Computed values

HSE06 hybrid DFT run on Pt5Ni, (010)-oriented slab, thickness ≈ 12 Å, Cu substituted for the outermost Pt (remark: doubtful) finished: work function Φ = 4.1 eV
r2SCAN meta-GGA run on Li3RhH4 (Cmcm), Fe substituting for Rh, site fraction 1/8 finished: lattice parameter along the a axis = 3.717 Å, unit-cell parameter b = 8.920 Å, lattice constant c = 8.789 Å, ⟨d⟩ from the doped site to its 4 NNs = 1.605 Å, volumetric strain based on volume per atom = -0.507 %
r2SCAN+D3(BJ) run on Pt4S6SeTe (P3m1), neutral S-site vacancy (site 2 of 6), 36-atom supercell finished: mean outward displacement of first-shell atoms from the defect site = -0.018 Å, maximum change in position of a host atom = 0.119 Å
DFT (PBEsol) run on FrGaSSe (110) surface (P-1), 10.6-Å-thick slab finished: E_vac − E_CBM = 2.6 eV
HSEsol run on MgCdS2 (100) surface (Pna21), 7.1-Å-thick slab (remark: doubtful: it includes the strain energy of another functional's geometry) finished: surface energy per unit area = 0.5 J/m^2
DFT (PBEsol) run on Pb5Sn2Se7 (C2/m) finished: mean atomic volume = 28 Å³/atom
v2-sregTM run on RhNi3 (P63/mmc), (0001) surface, 4.1 Å film finished: calculated energy band gap = 0.0 eV
MACE-MPA-0 (machine-learned potential) run on CaMg2P2O8 (P-3) (remark: without LO-TO splitting) finished: top zone-centre optical mode = 1135 cm⁻¹